LDA predicts that Se incorporated on the Br sublattice in zinc blende lithium bromide (substituted fraction x = 1/27) has a total spin magnetic moment of the cell of 1 Bohr magnetons and a maximum atom-resolved spin moment of 0.327 Bohr magnetons.